Compound; Symmetry; Theory; Result; experiment
molybdenum(III) oxide; R-3c, No. 167; r2SCAN+U; ρ_calc 6.62 g/cm3; -
KDA; Fdd2, No. 43; r2SCAN+rVV10; "ρ_calc 2.95 g/cm3; formation energy ΔEcp relative to the most competing phases -27 meV/atom; cohesive energy (E_coh) 4.01 eV per atom"; KH2AsO4 (tetragonal, I-42d): density = 2.867 g/cm³
MnFeSb; P4/nmm; r2SCAN+rVV10; "ρ_calc 7.45 g/cm3; formation energy ΔEcp relative to the most competing phases 113 meV/atom; cohesive energy (E_coh) 3.77 eV per atom; N(EF) 0.08 per eV per atom"; -
cesium lithium vanadium oxide (Cs2LiVO4); Cmc21, No. 36; GGA-PBE; "ρ_calc 4.06 g/cm3; cohesive energy (E_coh) 4.88 eV per atom"; -